DFT results

V₇Rh in I4/mmm by LAK → average DOS within approximately ±0.2 eV of the Fermi level 0.873 states/eV per atom
Pb₃Sn₂Se₅ in I4/mmm, ε_biax = +1% in the (001) plane by MACE-MPA-0 (machine-learned potential) → energy difference ΔE with respect to the unstrained lattice 1.965 meV per atom, direction-averaged in-plane stress σ_ip (positive for tension) 1.046 GPa
Fr₂NaLiSe₂ in P-4m2, uniaxially strained by -3% along [100] by HSE06 → cell volume per atom 33 Å3/atom
CoPtNi₂Ag₄ in I4mm by PBEsol → average DOS within approximately ±0.2 eV of the Fermi level 1.245 states/eV per atom, spin polarization ratio near the Fermi energy -63.66 %, VRH shear modulus G 50.81 GPa, modulus of elasticity (Hill average) 138.3 GPa, elastic stiffness c11 206.0 GPa, elastic stiffness c12 161.8 GPa
Pb₂MnReO₆ in Fm-3m by LDA (remark: doubtful) → average DOS within approximately ±0.2 eV of the Fermi level 0.425 states/eV per atom, spin polarization ratio near the Fermi energy -6.01 %, maximum local spin moment 3.044 μ_B
CrCu₅ in C2/m by r2SCAN → crystallographic density D_x 8.438 g/cc, average nearest-neighbor distance 2.550 Å, lattice parameter a 4.472 Å, length of lattice vector b 7.713 Å, lattice parameter c 4.463 Å, β (conventional cell) 109.1 degrees
BiRuF₆ in R-3 by PBEsol → net magnetic moment μ 0.1 μB/atom
MgNi₂Al in P4/mmm by TM → average DOS within approximately ±0.2 eV of the Fermi level 0.529 states/eV per atom, ⟨v_F⟩ 4.653 10⁵ m/s
C6H14N4O6 in P21/c, +4.5% biaxial strain in the (100) plane by r2SCAN+D3(BJ) → energy difference ΔE with respect to the unstrained lattice 2.180 meV per atom, direction-averaged in-plane stress σ_ip (positive for tension) 0.884 GPa
La2PbSnO6 in R3 by SevenNet-0 (machine-learned potential) → compression modulus 84 GPa
Ti4AuTl3 in P4/mmm by rev-vdW-DF2 → computed VBM–CBM gap 0.0 eV
Y₄AsSb₂Se in P2/m by r2SCAN → average DOS within approximately ±0.2 eV of the Fermi level 0.235 states/eV per atom, VRH shear modulus G 47.15 GPa, modulus of elasticity (Hill average) 116.1 GPa, Voigt-Reuss-Hill Poisson ratio ν_VRH 0.231, v_L (polycrystal) 4.831 km s⁻¹, isotropic aggregate V_S 2.856 km s⁻¹